Computed values

tetragonal CoMn4V5 (P4/mmm) / r2SCAN / calculated band gap 0.00 eV
Zn2MnBr8 (C2/m) / HSE06 / sizes of the largest moments within atomic spheres (Mn) 3.84 μB / sizes of the largest moments within atomic spheres (Br) 0.11 μB
orthorhombic CrPdCs2S4 (Fddd) / HSE06 / calculated band gap 1.09 eV
Mn3B (Cmcm) / r2SCAN / bulk modulus 112 GPa
triclinic C7H4Ag2O6S (P-1) / r2SCAN+rVV10 / mean Bader basin volume (Ag) 18.6 Å³ / mean Bader basin volume (H) 4.7 Å³ / mean Bader basin volume (C) 9.6 Å³ / mean Bader basin volume (O) 14.7 Å³ / mean Bader basin volume (S) 5.2 Å³
cubic SnZrPd2 (Fm-3m), tin-119 Mössbauer spectra / r2SCAN / isomer shift against CaSnO3 or SnO2 (Sn) 1.37 mm/s / quadrupole splitting (Sn) 0.00 mm/s
tetragonal Sr4Sb2N (I4/mmm) / r2SCAN+rVV10 / site moments (N) 0.34 μB
tetragonal Al2MnHf (P4/mmm) / r2SCAN / unscreened plasma energy of free electrons 3.43 eV / lowest plasmon 16.67 eV / plasmonic quality −ε1/ε2 at 633 nm 0.07 / sunlight absorbed by an opaque piece 42 % / daylight through a 10 nm film 26 % / mean interband ε2 from 800 to 2500 nm 43
triclinic Tl2GeOS2 (P-1) / r2SCAN+rVV10 / field gradient Vzz (Ge) 9.51 ×10²¹ V/m² / field gradient's asymmetry (Ge) 0.21 / quadrupole coupling size (Ge) 45.1 MHz / highest NQR line (Ge) 7.48 MHz / field gradient Vzz (O) 8.86 ×10²¹ V/m² / field gradient's asymmetry (O) 0.96
tetragonal CdMgCs2As2 (P-4m2) / HSE06 / calculated band gap 1.28 eV
triclinic Mo4Na2O13 (P-1) / r2SCAN + SOC / valence spin splitting 0.00 meV / valence spin splitting coefficient α 0.00 eV Å / conduction spin splitting 0.00 meV / conduction spin splitting coefficient α 0.00 eV Å
Ca2Ni3Cu (R-3m) / r2SCAN / interband ε2 (0.5 eV) 44 / interband ε2 (0.75 eV) 57 / interband ε2 (1 eV) 46 / interband ε2 (1.25 eV) 32 / interband ε2 (1.5 eV) 25 / interband ε2 (2 eV) 15
HfCu6Zn6 (Immm) / r2SCAN / nearest neighbours (Cu–Cu) 2.41 Å / nearest neighbours (Cu–Zn) 2.46 Å / nearest neighbours (Hf–Zn) 2.89 Å
trigonal Zr10Ge6C (P-31m) / r2SCAN / mean interband ε2 from 800 to 2500 nm 26
orthorhombic W2VCrO8 (Cmmm) / HSE06 / calculated least direct gap 0.98 eV
monoclinic ScCu2Te3 (P21/m) / r2SCAN+rVV10 / states at Fermi level with spin-orbit coupling 0.33 per eV per atom